DFT results

Calculations on the (100) facet of orthorhombic NiTiGeSi (Pmn2₁, #31) (film thickness 3.8 Å) with r2SCAN yield a DOS near E_F (about ±0.2 eV) of 0.528 states/eV per atom. With PBEsol, we obtain for the (11-20) facet of hexagonal HoCuPb intermetallic (P6₃mc, #186) (film thickness 4.6 Å) (remark: doubtful) a DOS near E_F (about ±0.2 eV) of 1.679 states/eV per atom. Calculations on a (111) thin film of palladium zinc boride (Pd₆Zn₂B) (thickness ≈ 9 Å, indices referred to the ordered cell, Pt substituted for the outermost Pd) with HSE06 (remark: doubtful) yield a DOS near E_F (about ±0.2 eV) of 0.285 states/eV per atom. With PBEsol, we obtain for the (010) facet of orthorhombic Mg₆Pd₅Sn intermetallic (Immm, #71) (film thickness 10.0 Å) a DOS near E_F (about ±0.2 eV) of 0.364 states/eV per atom. With LDA, we obtain for the (001) facet of orthorhombic Ag₄Cu intermetallic (Cmcm, #63) (film thickness 8.0 Å) (remark: doubtful: the k-mesh, or the interpolation on it, may be too coarse) a DOS near E_F (about ±0.2 eV) of 0.285 states/eV per atom. Calculations on monoclinic palladium silver fluoride (PdAgF₄) (C2/m, #12) with r2SCAN yield a DOS near E_F (about ±0.2 eV) of 0.393 states/eV per atom. With HSE06+D3(BJ), we obtain for a 2D sheet of triclinic AgC₂S₂O₆F₆ (P-1, #2) (layer number N = 1) a DOS near E_F (about ±0.2 eV) of 0.090 states/eV per atom. With r²SCAN+rVV10, we obtain for the (10-10) facet of hexagonal Nb₂CuAl₃ intermetallic (P6₃/mmc, #194) (film thickness 8.8 Å) a DOS near E_F (about ±0.2 eV) of 0.564 states/eV per atom.